Simulation summary

According to Boltzmann equation in PET-MAD, on a structure that the potential relaxed and DFT didn't, rhombohedral ScAl2TiO6 in R3 (temperature: 300, grain: 20) has a share of the lattice thermal conductivity that is tunnelling between modes at 300 K by the Boltzmann equation in a learned potential of 4.43 %, a share of the heat-carrying phonons' scattering that is by four-phonon collisions at 300 K by the Boltzmann equation in a learned potential of 2.6 %, a free path beyond which half of the heat is carried at 300 K by the Boltzmann equation in a learned potential of 38.8 nm, a lattice thermal conductivity along a at 300 K by the Boltzmann equation in a learned potential of 11.92 W/(m K), a lattice thermal conductivity along b at 300 K by the Boltzmann equation in a learned potential of 11.92 W/(m K) and a lattice thermal conductivity along c at 300 K by the Boltzmann equation in a learned potential of 10.64 W/(m K).
According to Boltzmann equation in PET-MAD, on a structure that the potential relaxed and DFT didn't, SrO in Fm-3m (temperature: 300, grain: 20) has a share of the lattice thermal conductivity that is tunnelling between modes at 300 K by the Boltzmann equation in a learned potential of 0.88 %, a share of the heat-carrying phonons' scattering that is by four-phonon collisions at 300 K by the Boltzmann equation in a learned potential of 11.9 %, a free path beyond which half of the heat is carried at 300 K by the Boltzmann equation in a learned potential of 93.0 nm, a lattice thermal conductivity along a at 300 K by the Boltzmann equation in a learned potential of 12.93 W/(m K), a lattice thermal conductivity along b at 300 K by the Boltzmann equation in a learned potential of 12.93 W/(m K) and a lattice thermal conductivity along c at 300 K by the Boltzmann equation in a learned potential of 12.93 W/(m K). In experiments on it, the thermal conductivity is 10 W/(m K) (ceramic, 298 K) and the thermal conductivity is 11 W/(m K) (rocksalt, 270 K).
At the Boltzmann equation in PET-MAD, on a structure that the potential relaxed and DFT didn't level, ZnBe5Pd2Te8 in P-4m2 (temperature: 300) shows a share of the lattice thermal conductivity that is tunnelling between modes at 300 K by the Boltzmann equation in a learned potential of 1.06 %, a share of the heat-carrying phonons' scattering that is by four-phonon collisions at 300 K by the Boltzmann equation in a learned potential of 9.1 %, a free path beyond which half of the heat is carried at 300 K by the Boltzmann equation in a learned potential of 55.8 nm, a lattice thermal conductivity along a at 300 K by the Boltzmann equation in a learned potential of 16.38 W/(m K), a lattice thermal conductivity along b at 300 K by the Boltzmann equation in a learned potential of 16.38 W/(m K) and a lattice thermal conductivity along c at 300 K by the Boltzmann equation in a learned potential of 4.30 W/(m K).
At the Boltzmann equation in PET-OMat, on a structure that the potential relaxed and DFT didn't level, orthorhombic EuTa2WS6 in Amm2 (temperature: 300) shows a share of the lattice thermal conductivity that is tunnelling between modes at 300 K by the Boltzmann equation in a learned potential of 0.46 %, a share of the heat-carrying phonons' scattering that is by four-phonon collisions at 300 K by the Boltzmann equation in a learned potential of 9.3 %, a free path beyond which half of the heat is carried at 300 K by the Boltzmann equation in a learned potential of 67.3 nm, a lattice thermal conductivity along a at 300 K by the Boltzmann equation in a learned potential of 3.98 W/(m K), a lattice thermal conductivity along b at 300 K by the Boltzmann equation in a learned potential of 22.53 W/(m K) and a lattice thermal conductivity along c at 300 K by the Boltzmann equation in a learned potential of 10.23 W/(m K).
According to Boltzmann equation in PET-MAD, on a structure that the potential relaxed and DFT didn't, tetragonal LaZnPO in P4/nmm (temperature: 300) has a share of the lattice thermal conductivity that is tunnelling between modes at 300 K by the Boltzmann equation in a learned potential of 1.49 %, a share of the heat-carrying phonons' scattering that is by four-phonon collisions at 300 K by the Boltzmann equation in a learned potential of 6.8 %, a free path beyond which half of the heat is carried at 300 K by the Boltzmann equation in a learned potential of 27.6 nm, a lattice thermal conductivity along a at 300 K by the Boltzmann equation in a learned potential of 10.15 W/(m K), a lattice thermal conductivity along b at 300 K by the Boltzmann equation in a learned potential of 10.15 W/(m K) and a lattice thermal conductivity along c at 300 K by the Boltzmann equation in a learned potential of 3.50 W/(m K).
According to Boltzmann equation in PET-MAD, on a structure that the potential relaxed and DFT didn't, BaPbHf2B4O12 in R-3 (temperature: 300) has a share of the lattice thermal conductivity that is tunnelling between modes at 300 K by the Boltzmann equation in a learned potential of 27.07 %, a share of the heat-carrying phonons' scattering that is by four-phonon collisions at 300 K by the Boltzmann equation in a learned potential of 18.2 %, a free path beyond which half of the heat is carried at 300 K by the Boltzmann equation in a learned potential of 4.7 nm, a lattice thermal conductivity along a at 300 K by the Boltzmann equation in a learned potential of 1.87 W/(m K), a lattice thermal conductivity along b at 300 K by the Boltzmann equation in a learned potential of 1.87 W/(m K) and a lattice thermal conductivity along c at 300 K by the Boltzmann equation in a learned potential of 1.19 W/(m K).
At the Boltzmann equation in PET-MAD, on a structure that the potential relaxed and DFT didn't level, CuPdO2 in Pmmm (temperature: 300) shows a share of the lattice thermal conductivity that is tunnelling between modes at 300 K by the Boltzmann equation in a learned potential of 0.30 %, a share of the heat-carrying phonons' scattering that is by four-phonon collisions at 300 K by the Boltzmann equation in a learned potential of 8.0 %, a free path beyond which half of the heat is carried at 300 K by the Boltzmann equation in a learned potential of 73.0 nm, a lattice thermal conductivity along a at 300 K by the Boltzmann equation in a learned potential of 32.57 W/(m K), a lattice thermal conductivity along b at 300 K by the Boltzmann equation in a learned potential of 59.02 W/(m K) and a lattice thermal conductivity along c at 300 K by the Boltzmann equation in a learned potential of 35.10 W/(m K).
According to Boltzmann equation in PET-MAD, on a structure that the potential relaxed and DFT didn't, orthorhombic RbNaMgBr3Cl in Pmc2_1 (temperature: 300) has a share of the lattice thermal conductivity that is tunnelling between modes at 300 K by the Boltzmann equation in a learned potential of 33.00 %, a share of the heat-carrying phonons' scattering that is by four-phonon collisions at 300 K by the Boltzmann equation in a learned potential of 8.7 %, a free path beyond which half of the heat is carried at 300 K by the Boltzmann equation in a learned potential of 6.2 nm, a lattice thermal conductivity along a at 300 K by the Boltzmann equation in a learned potential of 1.08 W/(m K), a lattice thermal conductivity along b at 300 K by the Boltzmann equation in a learned potential of 0.47 W/(m K) and a lattice thermal conductivity along c at 300 K by the Boltzmann equation in a learned potential of 0.46 W/(m K).
At the Boltzmann equation in PET-MAD, on a structure that the potential relaxed and DFT didn't level, orthorhombic RbVTeO6 in Ima2 (temperature: 300) shows a share of the lattice thermal conductivity that is tunnelling between modes at 300 K by the Boltzmann equation in a learned potential of 30.57 %, a share of the heat-carrying phonons' scattering that is by four-phonon collisions at 300 K by the Boltzmann equation in a learned potential of 10.2 %, a free path beyond which half of the heat is carried at 300 K by the Boltzmann equation in a learned potential of 2.4 nm, a lattice thermal conductivity along a at 300 K by the Boltzmann equation in a learned potential of 2.23 W/(m K), a lattice thermal conductivity along b at 300 K by the Boltzmann equation in a learned potential of 1.63 W/(m K) and a lattice thermal conductivity along c at 300 K by the Boltzmann equation in a learned potential of 1.41 W/(m K).
According to Boltzmann equation in PET-MAD, on a structure that the potential relaxed and DFT didn't, rhombohedral LuAlB2O6 in R-3 (temperature: 300) has a share of the lattice thermal conductivity that is tunnelling between modes at 300 K by the Boltzmann equation in a learned potential of 3.67 %, a share of the heat-carrying phonons' scattering that is by four-phonon collisions at 300 K by the Boltzmann equation in a learned potential of 4.9 %, a free path beyond which half of the heat is carried at 300 K by the Boltzmann equation in a learned potential of 55.0 nm, a lattice thermal conductivity along a at 300 K by the Boltzmann equation in a learned potential of 11.21 W/(m K), a lattice thermal conductivity along b at 300 K by the Boltzmann equation in a learned potential of 11.21 W/(m K) and a lattice thermal conductivity along c at 300 K by the Boltzmann equation in a learned potential of 11.60 W/(m K).
At the Boltzmann equation in PET-MAD, on a structure that the potential relaxed and DFT didn't level, cubic Ag4Al3Ge3O12I in P-43n (temperature: 300) shows a share of the lattice thermal conductivity that is tunnelling between modes at 300 K by the Boltzmann equation in a learned potential of 25.55 %, a share of the heat-carrying phonons' scattering that is by four-phonon collisions at 300 K by the Boltzmann equation in a learned potential of 9.6 %, a free path beyond which half of the heat is carried at 300 K by the Boltzmann equation in a learned potential of 40.0 nm, a lattice thermal conductivity along a at 300 K by the Boltzmann equation in a learned potential of 1.35 W/(m K), a lattice thermal conductivity along b at 300 K by the Boltzmann equation in a learned potential of 1.35 W/(m K) and a lattice thermal conductivity along c at 300 K by the Boltzmann equation in a learned potential of 1.35 W/(m K).
At the Boltzmann equation in PET-MAD, on a structure that the potential relaxed and DFT didn't level, tetragonal AgCuIn2Te4 in I-4 (temperature: 300) shows a share of the lattice thermal conductivity that is tunnelling between modes at 300 K by the Boltzmann equation in a learned potential of 2.26 %, a share of the heat-carrying phonons' scattering that is by four-phonon collisions at 300 K by the Boltzmann equation in a learned potential of 18.8 %, a free path beyond which half of the heat is carried at 300 K by the Boltzmann equation in a learned potential of 116.5 nm, a lattice thermal conductivity along a at 300 K by the Boltzmann equation in a learned potential of 3.56 W/(m K), a lattice thermal conductivity along b at 300 K by the Boltzmann equation in a learned potential of 3.56 W/(m K) and a lattice thermal conductivity along c at 300 K by the Boltzmann equation in a learned potential of 3.42 W/(m K).
At the Boltzmann equation in PET-MAD, on a structure that the potential relaxed and DFT didn't level, trigonal CaHf2CoNiBiSb2 in P3m1 (temperature: 300) shows a share of the lattice thermal conductivity that is tunnelling between modes at 300 K by the Boltzmann equation in a learned potential of 6.00 %, a share of the heat-carrying phonons' scattering that is by four-phonon collisions at 300 K by the Boltzmann equation in a learned potential of 7.0 %, a free path beyond which half of the heat is carried at 300 K by the Boltzmann equation in a learned potential of 19.4 nm, a lattice thermal conductivity along a at 300 K by the Boltzmann equation in a learned potential of 2.90 W/(m K), a lattice thermal conductivity along b at 300 K by the Boltzmann equation in a learned potential of 2.90 W/(m K) and a lattice thermal conductivity along c at 300 K by the Boltzmann equation in a learned potential of 0.83 W/(m K).
At the Boltzmann equation in PET-MAD, on a structure that the potential relaxed and DFT didn't level, tetragonal BeSnAs2 in I-42d (temperature: 300) shows a share of the lattice thermal conductivity that is tunnelling between modes at 300 K by the Boltzmann equation in a learned potential of 0.42 %, a share of the heat-carrying phonons' scattering that is by four-phonon collisions at 300 K by the Boltzmann equation in a learned potential of 6.8 %, a free path beyond which half of the heat is carried at 300 K by the Boltzmann equation in a learned potential of 263.8 nm, a lattice thermal conductivity along a at 300 K by the Boltzmann equation in a learned potential of 26.07 W/(m K), a lattice thermal conductivity along b at 300 K by the Boltzmann equation in a learned potential of 26.07 W/(m K) and a lattice thermal conductivity along c at 300 K by the Boltzmann equation in a learned potential of 24.01 W/(m K).
At the Boltzmann equation in PET-OMat, on a structure that the potential relaxed and DFT didn't level, hexagonal RbHoO2 in P6_3/mmc (temperature: 300) shows a share of the lattice thermal conductivity that is tunnelling between modes at 300 K by the Boltzmann equation in a learned potential of 2.79 %, a share of the heat-carrying phonons' scattering that is by four-phonon collisions at 300 K by the Boltzmann equation in a learned potential of 12.8 %, a free path beyond which half of the heat is carried at 300 K by the Boltzmann equation in a learned potential of 19.4 nm, a lattice thermal conductivity along a at 300 K by the Boltzmann equation in a learned potential of 8.34 W/(m K), a lattice thermal conductivity along b at 300 K by the Boltzmann equation in a learned potential of 8.34 W/(m K) and a lattice thermal conductivity along c at 300 K by the Boltzmann equation in a learned potential of 3.85 W/(m K).
According to Boltzmann equation in PET-OMat, on a structure that the potential relaxed and DFT didn't, orthorhombic CaMo2O4 in Pnma (temperature: 300) has a share of the lattice thermal conductivity that is tunnelling between modes at 300 K by the Boltzmann equation in a learned potential of 6.00 %, a share of the heat-carrying phonons' scattering that is by four-phonon collisions at 300 K by the Boltzmann equation in a learned potential of 16.0 %, a free path beyond which half of the heat is carried at 300 K by the Boltzmann equation in a learned potential of 19.9 nm, a lattice thermal conductivity along a at 300 K by the Boltzmann equation in a learned potential of 3.28 W/(m K), a lattice thermal conductivity along b at 300 K by the Boltzmann equation in a learned potential of 12.31 W/(m K) and a lattice thermal conductivity along c at 300 K by the Boltzmann equation in a learned potential of 5.05 W/(m K).
At the Boltzmann equation in PET-MAD, on a structure that the potential relaxed and DFT didn't level, cubic Y2Ge2O7 in Fd-3m (temperature: 300) shows a share of the lattice thermal conductivity that is tunnelling between modes at 300 K by the Boltzmann equation in a learned potential of 8.49 %, a share of the heat-carrying phonons' scattering that is by four-phonon collisions at 300 K by the Boltzmann equation in a learned potential of 10.2 %, a free path beyond which half of the heat is carried at 300 K by the Boltzmann equation in a learned potential of 46.0 nm, a lattice thermal conductivity along a at 300 K by the Boltzmann equation in a learned potential of 8.00 W/(m K), a lattice thermal conductivity along b at 300 K by the Boltzmann equation in a learned potential of 8.00 W/(m K) and a lattice thermal conductivity along c at 300 K by the Boltzmann equation in a learned potential of 8.00 W/(m K).
According to Boltzmann equation in PET-MAD, on a structure that the potential relaxed and DFT didn't, monoclinic Cd4Sb3As2P3 in P2_1 (temperature: 300) has a share of the lattice thermal conductivity that is tunnelling between modes at 300 K by the Boltzmann equation in a learned potential of 3.59 %, a share of the heat-carrying phonons' scattering that is by four-phonon collisions at 300 K by the Boltzmann equation in a learned potential of 9.6 %, a free path beyond which half of the heat is carried at 300 K by the Boltzmann equation in a learned potential of 117.5 nm, a lattice thermal conductivity along a at 300 K by the Boltzmann equation in a learned potential of 2.44 W/(m K), a lattice thermal conductivity along b at 300 K by the Boltzmann equation in a learned potential of 2.51 W/(m K) and a lattice thermal conductivity along c at 300 K by the Boltzmann equation in a learned potential of 2.31 W/(m K).
At the Boltzmann equation in PET-MAD, on a structure that the potential relaxed and DFT didn't level, trigonal Zn2GaO2N in P3m1 (temperature: 300) shows a share of the lattice thermal conductivity that is tunnelling between modes at 300 K by the Boltzmann equation in a learned potential of 0.49 %, a share of the heat-carrying phonons' scattering that is by four-phonon collisions at 300 K by the Boltzmann equation in a learned potential of 9.1 %, a free path beyond which half of the heat is carried at 300 K by the Boltzmann equation in a learned potential of 159.6 nm, a lattice thermal conductivity along a at 300 K by the Boltzmann equation in a learned potential of 45.60 W/(m K), a lattice thermal conductivity along b at 300 K by the Boltzmann equation in a learned potential of 45.60 W/(m K) and a lattice thermal conductivity along c at 300 K by the Boltzmann equation in a learned potential of 31.12 W/(m K).
At the Boltzmann equation in PET-MAD, on a structure that the potential relaxed and DFT didn't level, tetragonal HfO2 in I4_1/amd (temperature: 300, grain: 20) shows a share of the lattice thermal conductivity that is tunnelling between modes at 300 K by the Boltzmann equation in a learned potential of 2.00 %, a share of the heat-carrying phonons' scattering that is by four-phonon collisions at 300 K by the Boltzmann equation in a learned potential of 9.0 %, a free path beyond which half of the heat is carried at 300 K by the Boltzmann equation in a learned potential of 29.3 nm, a lattice thermal conductivity along a at 300 K by the Boltzmann equation in a learned potential of 16.22 W/(m K), a lattice thermal conductivity along b at 300 K by the Boltzmann equation in a learned potential of 16.22 W/(m K) and a lattice thermal conductivity along c at 300 K by the Boltzmann equation in a learned potential of 7.87 W/(m K). Experimentally, HfO2 (monoclinic, P21/c) has a thermal conductivity of 1.14 W/(m K). Experimentally, HfO2 (phase not stated) has a thermal conductivity of 1.7 W/(m K) (typical insulator ceramic).
According to Boltzmann equation in PET-MAD, on a structure that the potential relaxed and DFT didn't, RbKHfTaON3 in Pbca (temperature: 300) has a share of the lattice thermal conductivity that is tunnelling between modes at 300 K by the Boltzmann equation in a learned potential of 50.02 %, a share of the heat-carrying phonons' scattering that is by four-phonon collisions at 300 K by the Boltzmann equation in a learned potential of 18.9 %, a free path beyond which half of the heat is carried at 300 K by the Boltzmann equation in a learned potential of 3.4 nm, a lattice thermal conductivity along a at 300 K by the Boltzmann equation in a learned potential of 0.94 W/(m K), a lattice thermal conductivity along b at 300 K by the Boltzmann equation in a learned potential of 0.98 W/(m K) and a lattice thermal conductivity along c at 300 K by the Boltzmann equation in a learned potential of 1.10 W/(m K).
According to Boltzmann equation in PET-MAD, on a structure that the potential relaxed and DFT didn't, orthorhombic Zn2AsI in Pna2_1 (temperature: 300) has a share of the lattice thermal conductivity that is tunnelling between modes at 300 K by the Boltzmann equation in a learned potential of 42.45 %, a share of the heat-carrying phonons' scattering that is by four-phonon collisions at 300 K by the Boltzmann equation in a learned potential of 14.4 %, a free path beyond which half of the heat is carried at 300 K by the Boltzmann equation in a learned potential of 9.4 nm, a lattice thermal conductivity along a at 300 K by the Boltzmann equation in a learned potential of 0.63 W/(m K), a lattice thermal conductivity along b at 300 K by the Boltzmann equation in a learned potential of 0.55 W/(m K) and a lattice thermal conductivity along c at 300 K by the Boltzmann equation in a learned potential of 0.67 W/(m K).
At the Boltzmann equation in PET-MAD, on a structure that the potential relaxed and DFT didn't level, cubic LiTiNiAl in F-43m (temperature: 300) shows a share of the lattice thermal conductivity that is tunnelling between modes at 300 K by the Boltzmann equation in a learned potential of 1.50 %, a share of the heat-carrying phonons' scattering that is by four-phonon collisions at 300 K by the Boltzmann equation in a learned potential of 7.0 %, a free path beyond which half of the heat is carried at 300 K by the Boltzmann equation in a learned potential of 37.7 nm, a lattice thermal conductivity along a at 300 K by the Boltzmann equation in a learned potential of 11.99 W/(m K), a lattice thermal conductivity along b at 300 K by the Boltzmann equation in a learned potential of 11.99 W/(m K) and a lattice thermal conductivity along c at 300 K by the Boltzmann equation in a learned potential of 11.99 W/(m K).
According to Boltzmann equation in PET-MAD, on a structure that the potential relaxed and DFT didn't, monoclinic NaAuO2 in C2/m (temperature: 300) has a share of the lattice thermal conductivity that is tunnelling between modes at 300 K by the Boltzmann equation in a learned potential of 1.14 %, a share of the heat-carrying phonons' scattering that is by four-phonon collisions at 300 K by the Boltzmann equation in a learned potential of 11.6 %, a free path beyond which half of the heat is carried at 300 K by the Boltzmann equation in a learned potential of 35.8 nm, a lattice thermal conductivity along a at 300 K by the Boltzmann equation in a learned potential of 3.28 W/(m K), a lattice thermal conductivity along b at 300 K by the Boltzmann equation in a learned potential of 39.65 W/(m K) and a lattice thermal conductivity along c at 300 K by the Boltzmann equation in a learned potential of 5.30 W/(m K).